First-principles data

Compound & Space group & System & Functional & γ$_{surf}$ [J m-2] \\
\hline
RuSr$_{3}$O$_{6}$ & P2$_{1}$/c & (10-1) slab & r2SCAN & 0.9 \\